Calculated properties

an antiparallel bilayer of BN sliding from Ab Ba to Ab Cb stacking (sites lettered from the bottom, anions in capitals) was studied in DFT (LDA) (remark: not checked against measurements; the LDA lacks long-range dispersion), where its interlayer binding energy (in Ab Ba stacking) equals 10.05 meV/Å².
Within optB86b-vdW, a bilayer of MoSSe (Se-Mo-S from the bottom) on MoSe2 sliding from AbA BcB to AbA CaC stacking (sites labeled bottom to top, uppercase for anions and lowercase for cations, strained to the same lattice parameter) (remark: not checked against measurements; sensitive to the choice of valence shells) is found to have an interlayer binding energy (in AbA CaC stacking) of 24.77 meV/Å², a sliding barrier (out of AbA CaC stacking) of 16.13 meV per unit cell, a sliding barrier per area (out of AbA CaC stacking) of 1.756 meV/Å², a sliding barrier (out of AbA BcB stacking) of 15.23 meV per unit cell and a peak interlayer shear stress (out of AbA CaC stacking) of 469 MPa.
a bilayer of α-In2Se3-type In2S3 (fourfold side down) sliding from AbBcA BcCaB to AbBcA CaAbC stacking (site letters run upward through the stack, cations lowercase and anions uppercase) was studied in optB86b-vdW (remark: not checked against measurements; rough, as the gap is nearly or fully closed; a layer's own planes slip at some shifts, so it may keep its form only by symmetry; sensitive to the choice of valence shells), where its interlayer binding energy (in AbBcA BcCaB stacking) equals 19.76 meV/Å² and its peak interlayer shear stress (out of AbBcA BcCaB stacking) equals 400 MPa.
a 4-layer stack of H-MoTe2 in AbA CaC AcA CbC stacking (site letters run upward through the stack, cations lowercase and anions uppercase) was studied in DFT (LDA) (remark: not checked against measurements; the LDA lacks long-range dispersion), where its interlayer binding energy (per interface) equals 14.25 meV/Å².
a 4-layer stack of InSe in AbbA BaaB AccA CaaC stacking (site letters run upward through the stack, cations lowercase and anions uppercase) was studied in r2SCAN+rVV10 (remark: not checked against measurements), where its interlayer binding energy (per interface) equals 14.84 meV/Å², its electrostatic potential step (vacuum above minus below) equals -0.7 mV and its out-of-plane 2D polarization (positive upward) equals -0.006 pC/m.
a stack of α-In2Se3-type Ga2Se3 (fourfold side up), α-In2Se3-type Ga2Se3 (fourfold side down) and α-In2Se3-type Ga2Se3 (fourfold side down) (bottom to top) in AcBbA BaAcB AbBcA stacking (site letters run upward through the stack, cations lowercase and anions uppercase) was studied in optB86b-vdW (remark: not checked against measurements; rough, as the gap is nearly or fully closed), where its interlayer binding energy (per interface) equals 19.33 meV/Å², its electrostatic potential step (vacuum above minus below) equals -709.4 mV and its out-of-plane 2D polarization (positive upward) equals -6.281 pC/m.
a bilayer of MoSSe (S-Mo-Se from the bottom) on WSe2 sliding from AbA BcB to AbA CaC stacking (sites labeled bottom to top, uppercase for anions and lowercase for cations, strained to the same lattice parameter) was studied in r2SCAN+rVV10 (remark: not checked against measurements), where its interlayer binding energy (in AbA BcB stacking) equals 21.99 meV/Å², its sliding barrier (out of AbA BcB stacking) equals 18.94 meV per unit cell, its sliding barrier per area (out of AbA BcB stacking) equals 2.047 meV/Å², its sliding barrier (out of AbA CaC stacking) equals 12.24 meV per unit cell and its peak interlayer shear stress (out of AbA BcB stacking) equals 519 MPa.
Within DFT (LDA), a 4-layer stack of WSi2N4 in AbBcBbA BcCaCcB AbBcBbA BcCaCcB stacking (site letters run upward through the stack, cations lowercase and anions uppercase) (remark: not checked against measurements; the LDA lacks long-range dispersion) is found to have an interlayer binding energy (per interface) of 9.83 meV/Å².
Within optB86b-vdW, a vertical stack of GaSe-type monolayer GaTe (top) and polar monolayer α-In2Se3 (bottom) (1×1 on 1×1 cells, the polar layer strained to fit, the polar layer's dipole towards GaSe-type GaTe, which lies on its fourfold side) (remark: not checked against measurements) is found to have an interlayer binding energy of 19.35 meV/Å², an interlayer spacing between the facing atomic planes of 3.120 Å and an electrostatic potential step (vacuum above minus below) of 1.289 V.
a 3-layer stack of α-In2Se3 (fourfold side down) in AbBcA CbBaC AbBcA stacking (sites lettered from the bottom, anions in capitals) was studied in rev-vdW-DF2 (remark: not checked against measurements; rough, as the gap is nearly or fully closed), where its interlayer binding energy (per interface) equals 17.67 meV/Å², its electrostatic potential step (vacuum above minus below) equals -2321.2 mV and its out-of-plane 2D polarization (positive upward) equals -20.552 pC/m.
Within optB86b-vdW, an antiparallel bilayer of H-WTe2 on H-MoTe2 sliding from AbA BaB to AbA CbC stacking (sites labeled bottom to top, uppercase for anions and lowercase for cations, strained to the same lattice parameter) (remark: not checked against measurements; sensitive to the choice of valence shells) is found to have an interlayer binding energy (in AbA BaB stacking) of 26.03 meV/Å², a sliding barrier (out of AbA BaB stacking) of 48.11 meV per unit cell, a sliding barrier per area (out of AbA BaB stacking) of 4.477 meV/Å², a sliding barrier (out of AbA CbC stacking) of 2.58 meV per unit cell and a peak interlayer shear stress (out of AbA BaB stacking) of 825 MPa.
a 5-layer stack of MoS2 in AbA BcB CaC BcB CbC stacking (site letters run upward through the stack, cations lowercase and anions uppercase) was studied in r2SCAN+rVV10 (remark: not checked against measurements), where its interlayer binding energy (per interface) equals 22.19 meV/Å², its electrostatic potential step (vacuum above minus below) equals -55.6 mV and its out-of-plane 2D polarization (positive upward) equals -0.492 pC/m.
a parallel bilayer of GaS on H-MoTe2 sliding from AbA BccB to AbA CaaC stacking (sites labeled bottom to top, uppercase for anions and lowercase for cations, strained to the same lattice parameter) was studied in optB86b-vdW (remark: not checked against measurements; sensitive to the choice of valence shells), where its interlayer binding energy (in AbA BccB stacking) equals 21.66 meV/Å², its sliding barrier (out of AbA BccB stacking) equals 21.61 meV per unit cell, its sliding barrier per area (out of AbA BccB stacking) equals 1.975 meV/Å², its sliding barrier (out of AbA CaaC stacking) equals 9.33 meV per unit cell and its peak interlayer shear stress (out of AbA BccB stacking) equals 443 MPa.
a stack of MoSe2, WSe2 and MoSe2 (bottom to top) in AbA BcB CaC stacking (sites lettered from the bottom, anions in capitals, strained to a common lattice) was studied in DFT (LDA) (remark: not checked against measurements; the LDA lacks long-range dispersion), where its interlayer binding energy (per interface) equals 12.66 meV/Å².
Within DFT (LDA), a parallel MoSe2 bilayer whose stacking order changes from AbA BcB to AbA CaC as one layer slides over the other (+2% equibiaxial strain, bottom-up stacking notation, uppercase anions) (remark: not checked against measurements; the LDA lacks long-range dispersion) is found to have an interlayer binding energy of 13.61 meV/Å².
Within optB86b-vdW, one layer of MoS2 placed on one layer of In2Se3 in its polar α phase (√7×√7 on 2×2 cells, rotated by 19°, the polar layer strained to fit, the polar layer's dipole towards MoS2, which lies on its fourfold side) (remark: not checked against measurements) is found to have an interlayer binding energy of 17.58 meV/Å², an interlayer spacing between the facing atomic planes of 3.300 Å and an electrostatic potential step (vacuum above minus below) of 1.067 V.